Computed values

formula, symmetry, expt., functional, incompressibility [GPa]
CuC3H6S3I, "P-1, triclinic", -, r²SCAN+rVV10, 14
PbCo7B16O32, "C2, monoclinic", -, r²SCAN+U, 151
BaCuSn3 intermetallic, "I4mm, tetragonal", -, r²SCAN+rVV10, 56
TbIrIn intermetallic, "P-62m, hexagonal", -, r2SCAN, 120
chalcopyrite BeSiP2, -, -, r2SCAN, 100
La3Te2S, P-3m1, -, LDA, 74
NaGeSbO5, "C2/c, monoclinic", -, r2SCAN, 104
NaSrHg intermetallic, "I4/mmm, tetragonal", -, r²SCAN+rVV10, 23
Ta3SiTe6, "Pnma, orthorhombic", -, r²SCAN+rVV10, 41
Fe5Pd7 intermetallic, "P4/mmm, tetragonal", -, r2SCAN, 180
Bi8OsSb3S16Br4, C2/m, -, r²SCAN+rVV10, 46
HfTa2N (hafnium tantalum nitride), "P4/nmm, tetragonal", -, LDA, 240
Sc5AsS4, "Immm, orthorhombic", -, r2SCAN, 102
cubic ZrW2O8, "P213, cubic", bulk modulus 72.5 GPa (cubic), r²SCAN+rVV10, 101
SrZrTeO6, P312, -, r²SCAN+rVV10, 99
LaBi3Ti3O12, Pc, -, r²SCAN+rVV10, 101
Ba3YO4 (barium yttrium oxide), "C2/m, monoclinic", -, r2SCAN, 84
ordered ZnSe0.2S0.8, "I-4m2, tetragonal", -, r²SCAN+rVV10, 78
Ag2SiS3, "Cmc21, orthorhombic", -, r²SCAN+rVV10, 58
TiNbGaC (titanium niobium gallium carbide), "P-3m1, trigonal", -, r2SCAN, 170
Sr2Au3In6 intermetallic, "P-62m, hexagonal", -, r2SCAN, 59
WNi3, Pmmn, -, PBEsol, 276
BiZrO4 (bismuth zirconium oxide), "P2/c, monoclinic", -, r2SCAN, 142
Sc2V2O7 (scandium vanadium oxide), "C2/m, monoclinic", -, r²SCAN+U, 152
Zr2TaC3, Pnma, -, r2SCAN, 265
ordered BaZr0.5Ti0.5O3, "Fm-3m, cubic", -, r2SCAN, 172
Zr3AlC2 MAX phase, P63/mmc, -, r2SCAN, 150
NaW2O6 (sodium tungsten oxide), "Fm-3m, cubic", -, r2SCAN, 246
Mo2NiP (molybdenum nickel phosphide), "C2/m, monoclinic", -, r2SCAN, 264
Co3Al3Si (cobalt aluminum silicide), "R-3m, rhombohedral", -, r2SCAN, 173
CeCo3Cu2 intermetallic, "P6/mmm, hexagonal", -, r2SCAN, 131
ordered GeTe0.2Se0.8, "C2/m, monoclinic", -, r²SCAN+rVV10, 59